DFT results

Cr2PdPt9 (P4/mmm, no. 123) / DFT-r2SCAN / mean atomic volume 14.9 Å³ per atom
MgPdCuAg (F-43m) / DFT-r2SCAN / mean atomic volume 15.0 Å³ per atom
Sc2Te (Immm) / DFT-r2SCAN / mean atomic volume 24.2 Å³ per atom
La2Pt4GaAs3 (P-4m2, no. 115) / DFT-r2SCAN / mean atomic volume 19.6 Å³ per atom
K6BaCl8 (Fm-3m, no. 225) / r2SCAN+rVV10 / mean atomic volume 33.1 Å³ per atom
NbNiPt6 (Fmmm) / DFT-r2SCAN / mean atomic volume 15.0 Å³ per atom
LaB2C (Pbam) / DFT-r2SCAN / mean atomic volume 12.3 Å³ per atom
K3SmU2S6 (C2/m) / r2SCAN+rVV10 / mean atomic volume 26.9 Å³ per atom
MgNb4Pt5 (P4/mmm, no. 123) / DFT-r2SCAN / mean atomic volume 16.0 Å³ per atom
LiCrPO4 (P2_1/m, no. 11) / r2SCAN+U / mean atomic volume 10.5 Å³ per atom
C27H28AsI2PPd (P1, no. 1) / r2SCAN+rVV10 / mean atomic volume 11.0 Å³ per atom
Ba2Eu2Bi2O (I4/mmm, no. 139) / r2SCAN+rVV10 / mean atomic volume 32.5 Å³ per atom
NbWCr2 (Fm-3m) / DFT-r2SCAN / mean atomic volume 14.2 Å³ per atom
Zr3NiPtCuAl3 (P-6, no. 174) / DFT-r2SCAN / mean atomic volume 16.7 Å³ per atom
Tl2CdGeSe4 (I-42m, no. 121) / r2SCAN+rVV10 / mean atomic volume 26.9 Å³ per atom
Al(SH)S (Cmc21) / r2SCAN+rVV10 / mean atomic volume 17.3 Å³ per atom
MnPdSi (Pnma, no. 62) / DFT-r2SCAN / mean atomic volume 14.1 Å³ per atom
Ti4FeCo5 (P4/mmm) / DFT-r2SCAN / mean atomic volume 13.0 Å³ per atom
C14H15BrINO2 (P-1, no. 2) / r2SCAN+rVV10 / mean atomic volume 10.1 Å³ per atom
Hf3FeGe3 (C2/m) / DFT-r2SCAN / mean atomic volume 17.1 Å³ per atom
AgPbRhF6 (P42nm) / DFT-r2SCAN / mean atomic volume 16.3 Å³ per atom
BaCuZnAl (R3m) / DFT-r2SCAN / mean atomic volume 24.0 Å³ per atom
Sc4HfAl3 (P4/mmm, no. 123) / DFT-r2SCAN / mean atomic volume 20.3 Å³ per atom
MnFeAlSi (Pmmm, no. 47) / DFT-r2SCAN / mean atomic volume 12.3 Å³ per atom
KIn3 (Cmcm, no. 63) / DFT-r2SCAN / mean atomic volume 29.6 Å³ per atom
FeTaSe4 (Pmn2_1, no. 31) / r2SCAN+rVV10 / mean atomic volume 20.9 Å³ per atom
ScTa2Ga4 (I4/mmm, no. 139) / DFT-r2SCAN / mean atomic volume 17.1 Å³ per atom
CaPdCd2 (Pnma, no. 62) / DFT-r2SCAN / mean atomic volume 22.3 Å³ per atom
V4Ir5Ga (P4/mmm, no. 123) / DFT-r2SCAN / mean atomic volume 13.8 Å³ per atom
Sc2RuGa (P4/mmm) / DFT-r2SCAN / mean atomic volume 17.3 Å³ per atom
Li3Pm2TbSe6 (C2/m, no. 12) / DFT-r2SCAN / mean atomic volume 24.2 Å³ per atom
Zr4AuGeC2 (P-6m2) / DFT-r2SCAN / mean atomic volume 16.8 Å³ per atom